DFT results

compound & space group & theory & G_Hill [GPa] & VRH Young's modulus [GPa] & elastic stiffness c11 [GPa] & elastic stiffness c12 [GPa] & elastic stiffness c13 [GPa] & elastic stiffness c33 [GPa] \\
\hline
trigonal Zn2SeTe & P3m1 & Stillinger-Weber (force field) & 32.74 & 86.19 & 132.4 & 63.30 & 49.13 & 118.8 \\